DFT results

- γ′-Co3Al: r2SCAN meta-GGA calculated density 7.34 g/cm3, energy relative to competing phases 106 meV/atom, cohesive energy Ec 4.60 eV/atom, DOS at EF 0.56 per eV per atom
- EuPtBi (space group P63mc, hexagonal): r2SCAN meta-GGA modulus of elasticity in shear 21 GPa, Young's modulus E 57 GPa
- FeVMoO7 (space group P-1, triclinic): PBE+U magnetic moment 0.00 μB per atom
- LiSr2AuP2 (space group P-6m2, hexagonal): r²SCAN+rVV10 calculated band gap Eg 0.00 eV